Calculated properties

We ran r²SCAN on Cr2Co (Fd-3m) (-1.5% biaxial strain parallel to (111), zero out-of-plane strain) (remark: doubtful: the average over energy may be far from the value at the Fermi level itself, and can even change the other way) and found that its DOS near E_F (about ±0.2 eV) is 0.897 states/eV per atom.
We ran LDA on Pb2CaAsBr2Cl (P4/mmm) (using the Pb2CaSbBr2Cl cell parameters) and found that its DOS near E_F (about ±0.2 eV) is 0.150 states/eV per atom.
When LaN (P63/mmc) (on the lattice of YN) is calculated with r²SCAN, the DOS near E_F (about ±0.2 eV) is 0.205 states/eV per atom and the mean Fermi speed is 3.600 10⁵ m/s.
We ran LDA on TiNi2B2 (I4/mmm) and found that its DOS near E_F (about ±0.2 eV) is 0.577 states/eV per atom.
We ran r²SCAN on C11b Cr2Al (-0.8% biaxial strain parallel to (110)) and found that its DOS near E_F (about ±0.2 eV) is 0.782 states/eV per atom, its mean Fermi speed is 2.990 10⁵ m/s, its energy difference ΔE with respect to the unstrained lattice is 2.032 meV atom⁻¹ and its ⟨σ_∥⟩ (tension positive) is -3.264 GPa.
When Ti2MoB2 (P4/mbm) is calculated with rev-vdW-DF2, the DOS near E_F (about ±0.2 eV) is 0.509 states/eV per atom.
We ran optB88-vdW on Ti4NiZn (P4/mmm) and found that its DOS near E_F (about ±0.2 eV) is 0.867 states/eV per atom.
When TiNi4Ga (F-43m) is calculated with BEEF-vdW, the DOS near E_F (about ±0.2 eV) is 0.959 states/eV per atom.
When CaMg2Cu4 (I4/mmm) is calculated with r²SCAN+D4, the DOS near E_F (about ±0.2 eV) is 0.325 states/eV per atom.
When MgPd5Se (P4/mmm) is calculated with M06-SX, the DOS near E_F (about ±0.2 eV) is 0.211 states/eV per atom.
When Pd (Fm-3m) is calculated with LAK, the DOS near E_F (about ±0.2 eV) is 2.348 states/eV per atom, the mean Fermi speed is 2.578 10⁵ m/s, the unscreened plasma energy averaged over polarisation directions is 6.527 eV and the direction-averaged ρλ is 5.218 10⁻¹⁶ Ω m². In experiments on it, the plasma energy is 6.5 eV (crystalline, Drude range up to 0.16 eV, damping 0.16 eV, optical).
We ran PBEsol+D3 on In3BN2P2 (P-4m2) and found that its DOS near E_F (about ±0.2 eV) is 0.116 states/eV per atom.